Simulation summary

grumiplucite (Bi2HgS4) in C2/m, holes by HSE06 with spin–orbit coupling → peak thermoelectric power factor per relaxation time at 300 K 11 ×10¹⁰ W/(m K² s), peak thermoelectric power factor per relaxation time at 600 K 25 ×10¹⁰ W/(m K² s), peak thermoelectric power factor per relaxation time at 900 K 36 ×10¹⁰ W/(m K² s)
Heusler InZrNi2 by r²SCAN → electrical resistivity at 300 K 45 μΩ-cm